Relaxed structures from a DFT study of N on O's site in Y2O3 (Ia-3)

They can include metastable forms and reference structures, such as a clean host or a free molecule. Learned potentials proposed many of the starting structures, and made any amorphous part.

A periodic cell (NO95Y64, charge -1), relaxed in HSE06:
160
Lattice="0 -10.6089 -10.6089 -10.6089 10.6089 0 10.6089 0 -10.6089" pbc="T T T"
Y 10.607 -10.606 -21.214
O 6.788 -6.688 -20.173
O 9.555 -9.129 -19.833
O 1.381 -1.047 -19.726
Y 7.606 -5.302 -18.569
Y -2.309 0 -18.566
Y 5.305 -2.652 -18.217
Y 0.002 2.654 -18.213
O 9.218 -6.35 -17.4
O 3.922 -4.261 -17.408
O 1.38 1.033 -17.403
O 6.343 -6.797 -17.291
O 1.044 -3.814 -17.297
O -1.047 -1.493 -17.294
O 6.792 -3.922 -16.958
O 3.816 -1.379 -16.959
O -1.498 1.375 -16.953
Y 7.955 -7.607 -15.913
Y 0 -5.302 -15.911
Y 5.303 -5.303 -15.914
Y 2.652 -2.999 -15.914
Y -2.654 -2.305 -15.913
Y -0.001 -0.001 -15.911
Y 2.647 2.306 -15.918
O 3.815 -6.682 -14.868
O -1.488 -3.924 -14.878
O 9.114 -3.923 -14.861
O 1.49 -1.38 -14.877
O -3.818 1.381 -14.868
O 4.264 -3.808 -14.549
O -4.264 -1.491 -14.532
O 6.358 -1.483 -14.544
O 1.042 1.489 -14.535
O -1.053 3.81 -14.527
O 3.922 -9.563 -14.42
O 6.683 -6.346 -14.423
O 1.382 -4.256 -14.426
O -1.384 -1.045 -14.424
O 3.927 1.051 -14.434
Y 5.302 -7.953 -13.609
Y -0.001 -2.653 -13.602
Y -2.299 -5.309 -13.252
Y 3.001 -5.297 -13.252
Y -3.003 0 -13.261
Y 2.309 -0.003 -13.259
Y 7.61 0 -13.263
Y -2.303 5.305 -13.259
Y -0.003 -7.951 -12.907
Y -5.304 -2.655 -12.909
Y 5.308 -2.647 -12.919
Y 0 2.651 -12.914
O 1.388 -6.37 -12.119
O -3.932 -4.265 -12.1
O 6.699 -4.26 -12.095
O -6.687 -1.046 -12.098
O 3.95 -1.022 -12.131
O -1.385 1.052 -12.107
O 1.381 4.262 -12.097
O 4.267 -6.789 -11.992
O -1.064 -3.811 -12.005
O 1.039 -1.47 -12.009
O -4.263 1.489 -11.99
O 6.352 1.493 -11.995
O 4.26 3.812 -11.991
O -1.039 6.794 -11.986
O -1.51 -6.705 -11.678
O 3.859 -3.911 -11.695
O -3.818 -1.381 -11.657
O 6.805 -1.38 -11.655
O 1.493 1.389 -11.66
O 1.489 -9.237 -11.65
O -1.486 3.925 -11.65
Y 2.649 -7.607 -10.607
Y 0.048 -5.271 -10.58
Y 5.291 -5.294 -10.607
Y -2.643 -3.007 -10.607
Y -7.958 -2.303 -10.609
Y 2.631 -2.334 -10.587
Y -5.302 -0.002 -10.608
Y 0.006 -0.006 -10.611
Y 5.298 -0.004 -10.617
Y -2.651 2.303 -10.609
Y 7.96 2.306 -10.613
Y 2.652 3.001 -10.61
Y 0 5.304 -10.609
Y -2.654 7.606 -10.61
N 1.508 -3.932 -9.562
O -1.49 -1.378 -9.579
O -6.791 1.372 -9.569
O 3.818 1.389 -9.568
O -3.807 3.926 -9.567
O 1.49 6.685 -9.565
O -1.489 9.224 -9.561
O 1.045 -6.852 -9.229
O -4.276 -3.815 -9.23
O -6.35 -1.491 -9.229
O 4.277 -1.472 -9.223
O -1.044 1.496 -9.23
O 1.045 3.816 -9.228
O -4.259 6.796 -9.226
O -1.417 -4.263 -9.123
O 1.381 -0.983 -9.125
O -3.919 1.039 -9.124
O 6.682 1.044 -9.117
O -6.665 4.239 -9.121
O 3.921 4.262 -9.119
O -1.379 6.347 -9.118
Y 0.046 -2.687 -8.332
Y -5.301 2.651 -8.31
Y 5.305 2.651 -8.307
Y -0.002 7.957 -8.305
Y 2.306 -5.284 -7.989
Y -7.607 0.002 -7.958
Y -2.288 -0.012 -7.962
Y 3.002 0.003 -7.965
Y -3.003 5.305 -7.959
Y 2.303 5.304 -7.957
Y 0 2.65 -7.607
Y -5.319 7.957 -7.61
O -3.925 -1.043 -6.803
O 1.384 1.053 -6.787
O -1.379 4.264 -6.798
O -6.676 6.355 -6.778
O -3.928 9.564 -6.79
O -1.049 -1.475 -6.676
O -6.349 1.49 -6.691
O 4.262 1.495 -6.681
O -4.258 3.814 -6.687
O 1.031 -3.809 -6.636
O -1.486 1.386 -6.35
O 3.808 -1.376 -6.343
O -9.147 3.907 -6.327
O 1.492 3.927 -6.349
O -3.813 6.685 -6.349
Y -2.642 -2.301 -5.312
Y -5.301 0.002 -5.308
Y 0.001 -0.005 -5.31
Y 5.3 -0.001 -5.305
Y 2.65 2.305 -5.3
Y -2.649 3.004 -5.306
Y -10.604 5.302 -5.307
Y -5.306 5.306 -5.307
Y -7.961 7.603 -5.304
O 1.49 -1.381 -4.254
O -3.812 1.383 -4.265
O -6.795 3.925 -4.261
O 1.045 1.489 -3.921
O -1.039 3.814 -3.933
O -6.346 6.79 -3.916
O -1.377 -1.043 -3.811
O -3.923 4.258 -3.817
O -9.228 6.346 -3.797
Y 0 -2.653 -3
Y -5.303 2.652 -3.005
Y 2.299 0.001 -2.65
Y -7.606 5.304 -2.652
O -1.38 1.031 -1.485
O -9.566 9.116 -1.377
O -6.798 6.684 -1.041
Y -5.304 5.304 0

A periodic cell (NO95Y64, charge +1), relaxed in HSE06:
160
Lattice="0 -10.6089 -10.6089 -10.6089 10.6089 0 10.6089 0 -10.6089" pbc="T T T"
O 6.798 -6.683 -20.168
O 9.554 -9.098 -19.849
O 1.382 -1.041 -19.739
Y 7.61 -5.3 -18.555
Y -2.306 0.007 -18.588
Y 5.306 -2.655 -18.218
Y -0.008 2.671 -18.226
O 9.228 -6.346 -17.388
O 3.922 -4.262 -17.41
O 1.383 1.062 -17.422
O 6.344 -6.8 -17.294
O 1.04 -3.814 -17.312
O -1.033 -1.484 -17.311
O 3.808 -1.375 -16.957
O -1.488 1.383 -16.971
O 6.79 -3.923 -16.947
Y -0.004 0.033 -15.95
Y 7.953 -7.609 -15.912
Y 5.307 -5.312 -15.912
Y 2.674 -3.015 -15.936
Y -2.672 -2.281 -15.943
Y 2.658 2.334 -15.946
Y -0.002 5.307 -15.893
O 3.811 -6.689 -14.872
O 9.117 -3.928 -14.855
O -3.816 1.379 -14.872
O -1.516 -3.943 -14.849
O 1.531 -1.353 -14.812
O 1.064 1.513 -14.556
O 1.391 -4.292 -14.497
O 4.256 -3.817 -14.535
O -4.257 -1.49 -14.537
O 6.328 -1.48 -14.518
O -1.387 -1.011 -14.492
O -1.048 3.8 -14.52
O 3.924 -9.565 -14.428
O 6.683 -6.351 -14.425
O 3.936 1.066 -14.427
Y -0.013 -2.667 -13.8
Y 5.304 -7.958 -13.611
Y 2.379 0.084 -13.35
Y -2.357 -5.36 -13.342
Y 2.992 -5.312 -13.27
Y -2.998 -0.002 -13.271
Y 7.599 0.006 -13.254
Y -2.309 5.298 -13.257
Y 0.012 -7.932 -12.911
Y 5.277 -2.659 -12.908
Y -5.277 -2.647 -12.902
Y -0.011 2.632 -12.914
O 1.39 -6.341 -12.087
O 6.674 -4.253 -12.107
O -3.799 -4.227 -12.083
O 3.788 -1.082 -12.084
O -6.676 -1.048 -12.104
O -1.384 1.022 -12.09
O 1.389 4.209 -12.103
O 4.261 -6.795 -11.993
O -4.257 1.493 -11.993
O 6.334 1.493 -11.99
O 4.273 3.811 -11.991
O -1.048 6.786 -11.985
O 1.487 -9.217 -11.652
O -1.487 -6.557 -11.667
N -0.512 -3.223 -11.701
O 0.529 -2.058 -11.713
O 6.747 -1.377 -11.653
O 1.48 1.253 -11.666
O -1.487 3.91 -11.653
O 3.802 -3.939 -11.644
O -3.81 -1.36 -11.641
Y 0.002 -10.596 -10.617
Y 2.66 -7.604 -10.604
Y -5.275 -5.299 -10.603
Y 0.066 -5.261 -10.565
Y -2.624 -2.918 -10.552
Y -7.947 -2.303 -10.615
Y -5.307 0.008 -10.609
Y -0.082 -0.017 -10.554
Y 5.282 0.001 -10.607
Y -2.666 2.303 -10.609
Y 7.955 2.332 -10.614
Y 2.656 2.977 -10.614
Y -5.303 5.296 -10.612
Y -0.002 5.294 -10.617
Y -2.661 7.611 -10.616
Y 2.65 -2.377 -10.541
O -6.794 1.384 -9.565
O 3.807 1.372 -9.563
O -3.812 3.924 -9.569
O 1.495 6.677 -9.585
O -1.495 9.238 -9.584
O 1.547 -3.942 -9.455
O -1.536 -1.346 -9.456
O 1.065 -6.783 -9.216
O -4.259 -3.811 -9.218
O -6.347 -1.487 -9.229
O 4.248 -1.509 -9.23
O -1.049 1.479 -9.228
O 1.055 3.796 -9.242
O -4.262 6.794 -9.231
O -1.378 -4.267 -9.085
O 1.372 -1.045 -9.138
O 6.679 1.045 -9.145
O -3.928 1.05 -9.111
O -6.674 4.261 -9.11
O 3.928 4.254 -9.144
O -1.381 6.348 -9.131
Y -0.004 -2.658 -8.271
Y -5.303 2.655 -8.306
Y 5.304 2.652 -8.307
Y 0.001 7.958 -8.327
Y -7.608 0.003 -7.968
Y 2.991 -0.005 -7.952
Y -2.999 5.306 -7.969
Y 2.31 5.301 -7.981
Y 2.329 -5.318 -7.912
Y -2.33 0.015 -7.907
Y 0.012 2.639 -7.618
Y -5.305 7.956 -7.608
O -3.933 -1.048 -6.775
O 1.378 1.033 -6.789
O -1.378 4.245 -6.818
O -6.673 6.354 -6.773
O -3.923 9.569 -6.806
O -6.346 1.494 -6.685
O 4.257 1.486 -6.692
O -4.258 3.817 -6.684
O 1.047 -3.809 -6.645
O -1.047 -1.492 -6.646
O 1.493 3.917 -6.369
O -3.807 6.687 -6.353
O 3.814 -1.382 -6.349
O -1.479 1.385 -6.338
O -9.128 3.926 -6.332
Y -2.656 -2.312 -5.28
Y -5.295 -0.004 -5.319
Y 0 -0.002 -5.283
Y 5.298 0.006 -5.306
Y 2.655 2.3 -5.305
Y -2.65 2.982 -5.332
Y -5.307 5.317 -5.315
Y 0.012 5.273 -5.348
Y -7.954 7.616 -5.281
O -3.817 1.382 -4.263
O -6.781 3.93 -4.264
O 1.49 -1.375 -4.247
O 1.047 1.505 -3.914
O -1.054 3.804 -3.947
O -6.329 6.789 -3.908
O -1.388 -1.044 -3.787
O -3.919 4.255 -3.815
O -9.221 6.349 -3.787
Y 0 -2.652 -2.986
Y -5.297 2.661 -3.002
Y 2.308 0.007 -2.646
Y -7.597 5.302 -2.644
O -1.39 1.096 -1.493
O -9.563 9.127 -1.376
O -6.751 6.683 -1.043

A periodic cell (NO95Y64, charge +4, net moment 1 μB), relaxed in HSE06:
160
Lattice="0 -10.6089 -10.6089 -10.6089 10.6089 0 10.6089 0 -10.6089" pbc="T T T"
O 6.799 -6.669 -20.17
O 9.555 -9.096 -19.852
O 1.379 -1.046 -19.742
Y -2.307 0.003 -18.586
Y 7.597 -5.308 -18.533
Y 5.258 -2.652 -18.201
Y -0.012 2.649 -18.217
O 9.24 -6.318 -17.428
O 3.906 -4.274 -17.407
O 1.379 1.06 -17.414
O 6.356 -6.789 -17.301
O 1.027 -3.827 -17.29
O -1.034 -1.486 -17.287
O 6.772 -3.919 -16.968
O 3.79 -1.385 -16.953
O -1.487 1.392 -16.97
Y -0.009 0.051 -15.96
Y 7.95 -7.607 -15.915
Y 5.303 -5.319 -15.904
Y 2.685 -3.034 -15.943
Y -2.678 -2.279 -15.935
Y -5.294 0.01 -15.895
Y 5.284 -0.012 -15.908
Y 2.66 2.337 -15.95
Y 0.005 5.298 -15.892
O 3.813 -6.691 -14.864
O 9.121 -3.922 -14.89
O -3.786 1.376 -14.851
O -1.504 -3.94 -14.807
O 1.522 -1.37 -14.823
O 1.381 -4.289 -14.469
O 4.252 -3.827 -14.53
O -4.233 -1.476 -14.487
O 6.343 -1.5 -14.538
O -1.361 -1.027 -14.459
O 1.07 1.505 -14.55
O -1.042 3.812 -14.545
O 3.932 -9.562 -14.422
O 6.686 -6.353 -14.431
O 3.93 1.058 -14.425
Y 0.02 -2.659 -13.909
Y 5.316 -7.96 -13.605
Y 2.391 0.081 -13.364
Y -2.368 -5.402 -13.346
Y 3.009 -5.316 -13.258
Y -2.969 0.007 -13.25
Y 7.612 0.003 -13.277
Y -2.313 5.312 -13.266
Y -0.004 2.685 -12.952
Y 0.015 -7.954 -12.918
Y 5.302 -2.665 -12.919
Y -5.322 -2.641 -12.921
O 1.366 -6.31 -12.06
O 6.682 -4.255 -12.11
O -3.833 -4.247 -12.07
O 3.788 -1.086 -12.071
O -6.656 -1.049 -12.107
O 1.384 4.229 -12.108
O 4.26 -6.805 -11.993
O -1.314 1.013 -12.047
O -4.226 1.482 -11.982
O 6.34 1.492 -12.001
O 4.264 3.808 -11.991
O -1.05 6.789 -11.999
O -0.774 -3.385 -11.804
O 0.744 -1.795 -11.825
O 1.493 -9.212 -11.669
O 6.755 -1.37 -11.669
O 1.541 1.33 -11.68
O -1.491 3.899 -11.666
O -1.49 -6.554 -11.646
O 3.83 -3.942 -11.634
O -3.733 -1.364 -11.531
N -0.344 -2.273 -11.184
Y 2.683 -7.625 -10.617
Y -2.866 -3.086 -10.574
Y -7.961 -2.311 -10.611
Y -5.325 0.016 -10.594
Y 5.303 0.019 -10.618
Y 0.131 0.224 -10.56
Y -2.669 2.299 -10.61
Y 7.95 2.319 -10.612
Y 2.672 3.011 -10.606
Y -5.273 5.285 -10.616
Y -0.014 5.306 -10.622
Y 5.258 5.256 -10.595
Y -2.658 7.618 -10.615
Y 0.071 -5.401 -10.498
Y 2.784 -2.383 -10.501
O -6.79 1.381 -9.563
O 3.797 1.372 -9.56
O -3.798 3.909 -9.56
O 1.494 6.666 -9.573
O -1.494 9.239 -9.574
O 1.534 -3.97 -9.514
O 1.06 -6.806 -9.214
O -4.326 -3.832 -9.218
O -6.348 -1.487 -9.229
O 4.275 -1.496 -9.206
O -1.074 1.333 -9.172
O 1.02 3.759 -9.247
O -4.263 6.789 -9.227
O -1.405 -4.083 -9.14
O 1.337 -1.062 -9.15
O -3.925 1.048 -9.099
O 6.678 1.049 -9.144
O 3.912 4.247 -9.128
O -6.671 4.251 -9.118
O -1.382 6.349 -9.132
Y 5.31 2.643 -8.297
Y -5.314 2.662 -8.295
Y -0.005 7.958 -8.316
Y 0.126 -2.73 -8.218
Y -7.62 0 -7.966
Y -2.992 5.309 -7.968
Y 2.293 5.302 -7.97
Y 2.372 -5.346 -7.913
Y 3.019 0.009 -7.926
Y -2.423 0.177 -7.73
Y 0.027 2.658 -7.592
Y -5.277 7.955 -7.591
O -1.118 -1.442 -6.889
O -3.964 -1.038 -6.772
O 1.38 1.034 -6.804
O -1.378 4.239 -6.804
O -6.667 6.354 -6.777
O -3.913 9.57 -6.779
O 1.079 -3.809 -6.66
O -6.349 1.487 -6.683
O 4.268 1.481 -6.683
O -4.261 3.816 -6.679
O 1.481 3.906 -6.362
O 3.829 -1.379 -6.339
O -1.488 1.414 -6.281
O -9.115 3.93 -6.35
O -3.796 6.684 -6.335
Y -2.671 -2.321 -5.311
Y 0.037 -0.001 -5.29
Y 2.672 2.301 -5.295
Y -2.675 3.011 -5.304
Y -5.312 5.311 -5.318
Y 0.01 5.255 -5.346
Y -7.924 7.622 -5.27
O 1.49 -1.375 -4.271
O -3.831 1.379 -4.278
O -6.785 3.931 -4.262
O -1.383 -1.049 -3.874
O 1.039 1.491 -3.933
O -1.067 3.81 -3.926
O -6.322 6.802 -3.907
O -3.933 4.255 -3.803
O -9.22 6.356 -3.807
Y -0.001 -2.653 -3
Y -5.308 2.651 -3.002
Y -7.612 5.303 -2.655
Y 2.313 0.002 -2.648
O -1.386 1.092 -1.507
O -9.556 9.128 -1.389
O -6.76 6.678 -1.051
Y 0.002 0.006 -0.007

A periodic cell (NO95Y64, charge +4, net moment 1 μB), relaxed in HSE06:
160
Lattice="0 -10.6089 -10.6089 -10.6089 10.6089 0 10.6089 0 -10.6089" pbc="T T T"
Y 10.59 -10.533 -21.148
O 6.802 -6.68 -20.171
O 9.555 -9.086 -19.838
O 1.395 -1.05 -19.749
Y 7.604 -5.316 -18.552
Y -2.32 0.005 -18.571
Y 5.293 -2.65 -18.178
Y -0.007 2.654 -18.2
O 9.234 -6.336 -17.427
O 3.917 -4.265 -17.398
O 1.377 1.052 -17.414
O 6.351 -6.79 -17.3
O 1.03 -3.816 -17.273
O -1.037 -1.487 -17.276
O 6.792 -3.925 -16.961
O -1.493 1.389 -16.969
O 3.805 -1.378 -16.941
Y -0.016 0.07 -15.953
Y 5.311 -10.595 -15.925
Y 7.951 -7.602 -15.915
Y 5.313 -5.311 -15.91
Y 2.701 -3.029 -15.941
Y -2.703 -2.28 -15.938
Y 2.666 2.341 -15.95
O 3.816 -6.685 -14.871
O 9.11 -3.941 -14.885
O -3.809 1.387 -14.87
O -1.516 -3.945 -14.801
O 1.513 -1.359 -14.807
O 1.072 1.515 -14.555
O 1.374 -4.283 -14.46
O 4.253 -3.828 -14.526
O -4.264 -1.473 -14.527
O 6.331 -1.486 -14.526
O -1.381 -1.024 -14.463
O -1.044 3.803 -14.541
O 3.934 -9.551 -14.431
O 6.693 -6.341 -14.425
O 3.943 1.065 -14.43
Y 0.002 -2.649 -13.991
Y 5.32 -7.937 -13.618
Y -2.403 -5.422 -13.351
Y 3.006 -5.321 -13.258
Y -3.011 0.018 -13.258
Y 7.609 -0.003 -13.26
Y 2.402 0.118 -13.349
Y -2.312 5.298 -13.269
Y 0.006 -7.957 -12.931
Y 5.295 -2.663 -12.915
Y -5.3 -2.648 -12.919
Y -0.011 2.654 -12.926
O 1.369 -6.347 -12.071
O -3.755 -4.195 -12.066
O 6.702 -4.246 -12.104
O -6.765 -1.072 -12.09
O 3.755 -1.103 -12.059
O -1.374 1.024 -12.07
O 1.387 4.218 -12.101
O 4.261 -6.803 -11.997
O -4.266 1.499 -11.997
O 6.34 1.494 -11.992
O 4.272 3.807 -11.993
O -0.999 6.848 -11.988
O 1.498 -9.275 -11.675
O -1.488 -6.576 -11.673
O 0.484 -2.123 -11.719
O 6.744 -1.371 -11.655
O 1.484 1.266 -11.67
O -1.489 3.934 -11.664
O 3.831 -3.95 -11.637
N -0.354 -3.045 -11.608
O -3.86 -1.353 -11.639
Y 2.695 -7.629 -10.615
Y -5.327 0.037 -10.605
Y 5.298 0.02 -10.609
Y -2.687 2.331 -10.617
Y 7.937 2.322 -10.616
Y 2.658 2.985 -10.611
Y -5.277 5.29 -10.612
Y 0.008 5.298 -10.608
Y 5.315 5.269 -10.611
Y -2.659 7.63 -10.606
Y 0.066 -5.443 -10.473
Y -2.813 -2.903 -10.455
Y -7.868 -2.359 -10.523
Y 2.8 -2.397 -10.458
Y -0.071 0.134 -10.474
O -6.802 1.38 -9.558
O 3.808 1.372 -9.562
O -3.81 3.928 -9.56
O 1.506 6.673 -9.552
O -1.482 9.257 -9.566
O 1.506 -3.971 -9.528
O -1.516 -1.336 -9.526
O 1.066 -6.837 -9.214
O -1.402 -4.236 -9.211
O -4.307 -3.808 -9.202
O -6.318 -1.484 -9.209
O 4.296 -1.501 -9.2
O 1.392 -1.073 -9.205
O -1.069 1.526 -9.21
O 1.053 3.795 -9.238
O -4.261 6.799 -9.225
O -3.935 1.05 -9.125
O 6.682 1.047 -9.142
O -6.681 4.255 -9.126
O 3.929 4.257 -9.143
O -1.376 6.361 -9.133
Y -0.002 -2.653 -8.297
Y -5.303 2.659 -8.297
Y 5.304 2.652 -8.305
Y 0.001 7.957 -8.303
Y -2.992 5.31 -7.966
Y 2.312 5.293 -7.969
Y 2.344 -5.315 -7.918
Y -7.608 0.006 -7.95
Y -2.34 0.016 -7.916
Y 2.999 0.008 -7.946
Y 0.008 2.659 -7.604
Y -5.285 7.949 -7.586
O -3.929 -1.046 -6.784
O 1.375 1.03 -6.81
O -1.378 4.25 -6.803
O -6.678 6.357 -6.783
O -3.92 9.57 -6.789
O 1.051 -3.802 -6.683
O -1.041 -1.491 -6.681
O -6.348 1.491 -6.685
O 4.259 1.489 -6.694
O -4.26 3.817 -6.687
O -9.118 3.926 -6.358
O 1.488 3.918 -6.36
O 3.81 -1.373 -6.339
O -1.482 1.375 -6.346
O -3.804 6.684 -6.336
Y -2.666 -2.306 -5.303
Y -5.286 0.002 -5.317
Y -0.006 0.005 -5.302
Y 2.665 2.322 -5.329
Y -2.666 2.964 -5.345
Y 0.009 5.238 -5.347
Y -10.604 5.292 -5.316
Y -5.32 5.302 -5.323
Y -7.945 7.613 -5.291
O -3.816 1.375 -4.259
O -6.79 3.928 -4.262
O 1.496 -1.374 -4.174
O 1.063 1.516 -3.94
O -1.072 3.785 -3.944
O -6.334 6.788 -3.915
O -1.388 -1.048 -3.823
O -3.943 4.24 -3.823
O -9.224 6.332 -3.833
Y -0.043 -2.708 -3.094
Y -5.304 2.651 -3.003
Y 2.372 0.076 -2.717
Y -7.608 5.297 -2.654
O -1.376 1.08 -1.477
O -9.631 8.957 -1.313
O -6.729 6.67 -1.037

A periodic cell (NO95Y64, charge +3, net moment 2 μB), relaxed in HSE06:
160
Lattice="0 -10.6089 -10.6089 -10.6089 10.6089 0 10.6089 0 -10.6089" pbc="T T T"
O 6.8 -6.674 -20.168
O 9.557 -9.095 -19.845
O 1.383 -1.043 -19.734
Y -2.306 0.005 -18.586
Y 7.603 -5.307 -18.542
Y 5.289 -2.643 -18.201
Y -0.011 2.653 -18.212
O 9.236 -6.324 -17.419
O 3.92 -4.268 -17.41
O 1.38 1.061 -17.411
O 6.354 -6.789 -17.299
O 1.032 -3.824 -17.292
O -1.034 -1.486 -17.288
O 6.787 -3.92 -16.961
O 3.805 -1.382 -16.953
O -1.489 1.392 -16.968
Y 2.696 -3.032 -15.952
Y -0.01 0.053 -15.957
Y 5.305 -10.598 -15.904
Y 7.95 -7.604 -15.912
Y 5.309 -5.314 -15.906
Y -2.686 -2.28 -15.941
Y 5.297 -0.006 -15.906
Y 2.657 2.334 -15.939
Y 0.002 5.305 -15.892
O 3.814 -6.688 -14.865
O 9.122 -3.925 -14.87
O -3.799 1.38 -14.861
O -1.51 -3.946 -14.827
O 1.524 -1.367 -14.841
O 1.387 -4.295 -14.485
O 4.256 -3.823 -14.529
O -4.246 -1.48 -14.518
O 6.338 -1.49 -14.522
O -1.367 -1.029 -14.465
O 1.064 1.5 -14.54
O -1.042 3.808 -14.537
O 3.93 -9.562 -14.424
O 6.686 -6.351 -14.428
O 3.922 1.054 -14.411
Y 0.022 -2.667 -13.941
Y 5.311 -7.959 -13.608
Y -2.377 -5.391 -13.339
Y 3.008 -5.314 -13.26
Y -2.989 0.006 -13.26
Y 7.609 0.004 -13.26
Y 2.374 0.073 -13.339
Y -2.31 5.309 -13.259
Y 0.012 -7.95 -12.917
Y 5.299 -2.66 -12.912
Y -5.308 -2.638 -12.916
Y -0.012 2.668 -12.933
O 1.369 -6.313 -12.066
O 6.682 -4.253 -12.105
O -3.812 -4.225 -12.055
O 3.801 -1.082 -12.066
O -6.667 -1.046 -12.1
O -1.349 1.016 -12.064
O 1.384 4.221 -12.104
O 4.259 -6.801 -11.992
O -4.241 1.487 -11.985
O 6.338 1.495 -11.989
O 4.263 3.808 -11.988
O -1.048 6.788 -11.987
O 0.83 -1.852 -11.894
O -0.747 -3.403 -11.842
O 1.49 -9.211 -11.66
O -1.49 -6.565 -11.654
O 6.756 -1.372 -11.655
O 1.496 1.297 -11.653
O -1.492 3.905 -11.66
O 3.827 -3.94 -11.633
O -3.792 -1.371 -11.618
N -0.284 -2.284 -11.26
Y 0.005 -10.6 -10.612
Y 2.682 -7.622 -10.613
Y -7.953 -2.307 -10.608
Y -5.311 0.011 -10.594
Y 5.301 0.017 -10.609
Y -2.677 2.309 -10.606
Y 7.952 2.321 -10.609
Y 2.661 2.997 -10.605
Y -5.281 5.289 -10.611
Y -0.009 5.302 -10.613
Y 5.285 5.272 -10.604
Y -2.657 7.616 -10.61
Y 0.062 -5.394 -10.499
Y -2.827 -2.99 -10.518
Y 2.771 -2.381 -10.495
Y 0.023 0.158 -10.54
O -6.791 1.382 -9.56
O 3.801 1.372 -9.559
O -3.807 3.92 -9.558
O 1.494 6.673 -9.573
O -1.492 9.239 -9.572
O 1.519 -3.96 -9.514
O 1.056 -6.805 -9.213
O -1.397 -4.152 -9.159
O -4.309 -3.828 -9.217
O -6.342 -1.486 -9.224
O 4.273 -1.494 -9.203
O 1.336 -1.062 -9.154
O -1.061 1.43 -9.197
O 1.038 3.781 -9.238
O -4.266 6.793 -9.225
O -3.929 1.063 -9.093
O 6.681 1.05 -9.138
O 3.919 4.25 -9.135
O -6.679 4.257 -9.115
O -1.382 6.35 -9.125
Y 5.306 2.649 -8.3
Y -5.312 2.661 -8.29
Y -0.001 7.958 -8.315
Y 0.057 -2.694 -8.235
Y -7.613 0.001 -7.962
Y -2.996 5.308 -7.963
Y 2.302 5.301 -7.975
Y 2.351 -5.329 -7.913
Y 3.003 0.01 -7.932
Y -2.393 0.081 -7.822
Y 0.016 2.648 -7.597
Y -5.286 7.955 -7.59
O -3.947 -1.035 -6.756
O 1.379 1.032 -6.797
O -1.381 4.24 -6.806
O -6.676 6.355 -6.778
O -3.917 9.57 -6.79
O 1.058 -3.805 -6.67
O -1.067 -1.468 -6.736
O -6.352 1.491 -6.674
O 4.26 1.485 -6.688
O -4.262 3.819 -6.676
O 1.488 3.909 -6.362
O 3.82 -1.378 -6.343
O -1.486 1.393 -6.316
O -9.118 3.93 -6.344
O -3.805 6.685 -6.337
Y 0.01 5.245 -5.352
Y -2.657 -2.314 -5.289
Y 0.012 -0.004 -5.286
Y 2.663 2.301 -5.296
Y -2.668 2.986 -5.319
Y -5.317 5.31 -5.314
Y -7.942 7.623 -5.276
O 1.491 -1.375 -4.255
O -3.83 1.381 -4.261
O -6.788 3.928 -4.258
O 1.045 1.502 -3.922
O -1.07 3.805 -3.932
O -6.33 6.797 -3.912
O -1.384 -1.046 -3.82
O -3.935 4.254 -3.802
O -9.222 6.353 -3.804
Y 0.001 -2.65 -2.988
Y -5.309 2.651 -2.996
Y -7.61 5.304 -2.65
Y 2.311 0.004 -2.646
O -1.385 1.093 -1.495
O -9.558 9.129 -1.378
O -6.758 6.68 -1.048
